Crystal	Space group	System	Theory	Remark	Result
chromium dibromide	P-1	-1% equibiaxial strain in (001)	PBE+D3(BJ)	-	largest on-site spin moment 3.376 Bohr magnetons; strain energy per atom 1.170 meV per atom; mean in-plane normal stress in the tension-positive convention -0.595 GPa
intermetallic FeCo2Ni	P4/mmm	-	PBE	-	average DOS within approximately ±0.2 eV of the Fermi level 0.902 states/eV per atom; avg. Fermi velocity v_F 3.223 10⁵ m/s; near-E_F spin polarization -68.52 %; largest on-site spin moment 2.707 Bohr magnetons
intermetallic PdCd2Zn	Pmm2	-	revPBE	-	average DOS within approximately ±0.2 eV of the Fermi level 0.338 states/eV per atom; avg. Fermi velocity v_F 9.219 10⁵ m/s
V2S3Se	P-3m1	-	LDA	-	magnetization M 0.19 μB per atom
Sr3MgCoO6 (strontium magnesium cobalt oxide)	R-3c	spin-polarized, FM	r2SCAN	-	magnetization M 0.09 μB per atom
InAuSb2 (indium gold antimonide)	P3m1	-	MACE-MPA-0 (machine-learned potential)	-	volume per atom 32.9 A^3/atom
WTiO4 (tungsten titanium oxide)	Cmmm	uniaxially strained by +0.5% along [001]	MACE-MPA-0 (machine-learned potential)	doubtful: it relaxed to a cell whose proportions differ from the given one's by over 8%	volume per atom 11.6 A^3/atom
AgCuAl2	P-6m2	-1% biaxial strain in the (0001) plane	PET-MAD-S 1.6 (machine-learned potential)	-	volume per atom 14.8 A^3/atom
BaRhAgAs2 (barium rhodium silver arsenide)	I-4m2	-1.5% equibiaxial strain in (001)	PBEsol	-	volume per atom 21.6 A^3/atom
Na3HF2	C2/m	uniaxially strained by +1.6% along [100]	PBE	-	length of lattice vector a 10.77 Å; lattice parameter b 4.713 Å; c lattice constant 6.688 Å; calculated density 2.233 g/cm3; ⟨d_NN⟩ 2.352 Å; d_min(F–first shell) 2.346 Å
rutile-type iridium dioxide	-	uniaxially strained by -2.4% along [100]	LDA	-	average DOS within approximately ±0.2 eV of the Fermi level 0.500 states/eV per atom
Co2GeSi	P21	uniaxially strained by +3% along [100]	PBE	-	calculated energy band gap 0.00 eV
LaBiFe2O6 (lanthanum bismuth iron oxide)	R32	spin-polarized, FM	LAK	-	magnetization M 0.97 μB per atom
Pb2ZrHfO6	Fm-3m	on the lattice of Pb2ZrTiO6	PBE	-	effective mass of electrons 0.27 mₑ
Cd2MgSe3 (cadmium magnesium selenide)	P3m1	-	PBEsol	-	calculated minimum direct band gap 0.944 eV
In2GaP2As	Cm	-	PET-OMat-S (machine-learned potential)	-	ΔE_f -0.25 eV per atom